Simulation summary

r²SCAN+U+rVV10 predicts that TiCsI₂Cl in Cmcm, #63 has an E(VB) − E(VB−1) in the spin channel of the valence-band maximum of 0.00 eV. r²SCAN+U predicts that the radium iron oxide RaFeO₃ in R3m, #160 has an E(VB) − E(VB−1) in the spin channel of the valence-band maximum of 0.00 eV. r²SCAN+rVV10 gives the barium calcium manganese telluride BaCaMnTe₃ in Cmcm, #63 an E(VB) − E(VB−1) in the spin channel of the valence-band maximum of 0.00 eV. r2SCAN meta-GGA predicts that Rb3CuF5 in P4/mbm has an E(VB) − E(VB−1) in the spin channel of the valence-band maximum of 0.00 eV and a depth of the opposite-spin valence-band top below the VBM of 0.43 eV. r2SCAN meta-GGA gives AlCm₃S₆ in Cmc2₁, #36 an E(VB) − E(VB−1) in the spin channel of the valence-band maximum of 0.00 eV. r2SCAN meta-GGA gives the gadolinium tungsten oxide Gd₂W₄O₁₅ in P1̄, #2 an E(VB) − E(VB−1) in the spin channel of the valence-band maximum of 0.00 eV. r2SCAN meta-GGA predicts that Sc₇BCl₁₂ in R3, #146 has an E(VB) − E(VB−1) in the spin channel of the valence-band maximum of 0.06 eV. r²SCAN+rVV10 gives RuI₃Cl in Cmcm, #63 an E(VB) − E(VB−1) in the spin channel of the valence-band maximum of 0.00 eV. r²SCAN+U gives NiNa₄SeO₆ in C2, #5 an E(VB) − E(VB−1) in the spin channel of the valence-band maximum of 0.01 eV. r2SCAN meta-GGA gives Li2CuPdF6 in P1 an E(VB) − E(VB−1) in the spin channel of the valence-band maximum of 0.24 eV. r²SCAN+rVV10 gives C₂₆H₁₆CuN₄O₄ in P1̄, #2 an E(VB) − E(VB−1) in the spin channel of the valence-band maximum of 0.79 eV and a depth of the opposite-spin valence-band top below the VBM of 0.67 eV. r²SCAN+rVV10 predicts that Os₂OBr₈ in C2/m, #12 has an E(VB) − E(VB−1) in the spin channel of the valence-band maximum of 0.07 eV. r²SCAN+rVV10 predicts that C₂₄H₂₄CuN₆O₁₄S₂ in P1̄, #2 has an E(VB) − E(VB−1) in the spin channel of the valence-band maximum of 0.30 eV and a depth of the opposite-spin valence-band top below the VBM of 0.27 eV. r2SCAN meta-GGA gives the sodium indium titanium sulfide Na₂InTiS₄ in P2/m, #10 an E(VB) − E(VB−1) in the spin channel of the valence-band maximum of 0.15 eV. r²SCAN+rVV10 predicts that the cesium erbium neptunium sulfide Cs₃Er₂NpS₆ in C2/m, #12 has an E(VB) − E(VB−1) in the spin channel of the valence-band maximum of 0.00 eV. r2SCAN meta-GGA gives Na2AmO2(BO3) in Cmcm an E(VB) − E(VB−1) in the spin channel of the valence-band maximum of 0.07 eV.